DFT results

Y-124 (Y-124); HSE06+D3; calculated lowest direct bandgap 1.26 eV
CaF2 in Fm-3m; DFT-HSE06; high-frequency relative permittivity 2.10; vs measured: electronic permittivity = 2.06 (fluorite, above 10^12 Hz)
EuCd₂P₂ (europium cadmium phosphide) in #164; DFT-r2SCAN; E_coh 2.99 eV atom⁻¹
orthorhombic calcium zirconium trioxide in #62; DFT-r2SCAN; length of lattice vector a 5.769 Å; b lattice parameter 8.011 Å; c lattice constant 5.577 Å; vs measured: a = 4.02 Å (perovskite, on the paper's own axes)